We ran r2SCAN on HSE06 geometries on a sulfur-on-oxygen substitution paired with a carbon-on-oxygen substitution in baddeleyite-type hafnium(IV) oxide (charge +1, spin 1/2, on the O site with 3 Hf at a mean 2.08 Å and the O site with 3 Hf at a mean 2.08 Å, about C1 symmetry, nucleus: Hf with 6 O at 2.04 to 2.23 Å and 1 C at 2.37 Å, 2.37 Å from the atom with the most spin) (remark: the isotropic part lacks core polarization) and found that its A_iso(¹⁷⁷Hf) is 61.7 MHz and its dipolar ¹⁷⁷Hf hyperfine coupling constant T (A∥ = a_iso + 2T) is 7.25 MHz.